Computed values

When trigonal Hf2PtS10Sn2 [P-3m1] is calculated with TM, the directional harmonic mean hole mass ⟨1/m_h*⟩⁻¹ is 1.804 mₑ.
We ran DFT (r2SCAN) on Sn5SSe2Te2 [I4mm] (remark: doubtful: the gap is so narrow that the bands may be inverted) and found that its directional harmonic mean hole mass ⟨1/m_h*⟩⁻¹ is 0.116 mₑ.
When monoclinic ordered Sc0.6Al0.4N [C2/m] is calculated with DFT (PBEsol), the directional harmonic mean hole mass ⟨1/m_h*⟩⁻¹ is 0.425 mₑ, the Hill shear modulus is 159.2 GPa, the E_VRH is 386.0 GPa, the Poisson's ratio (Voigt–Reuss–Hill average) is 0.212 and the longitudinal wave velocity of the polycrystalline aggregate is 10.11 km/s.
We ran DFT (r2SCAN) on tetragonal BaO12Sn4Sr3 [P4/mmm] and found that its directional harmonic mean hole mass ⟨1/m_h*⟩⁻¹ is 1.214 mₑ.
We ran vdW-DF on rhombohedral In2O6SiZn [R-3] (remark: doubtful) and found that its directional harmonic mean hole mass ⟨1/m_h*⟩⁻¹ is 1.637 mₑ.
When Mg3Pb3Se5Te [P3m1] is calculated with DFT (PBEsol), the directional harmonic mean hole mass ⟨1/m_h*⟩⁻¹ is 0.855 mₑ.
When orthorhombic Br2Cl2Li2Mg [Cmmm] is calculated with TM (remark: doubtful), the directional harmonic mean hole mass ⟨1/m_h*⟩⁻¹ is 0.875 mₑ.
We ran TASK on trigonal AlInN3Sc [P3m1] (remark: doubtful) and found that its directional harmonic mean hole mass ⟨1/m_h*⟩⁻¹ is 0.706 mₑ.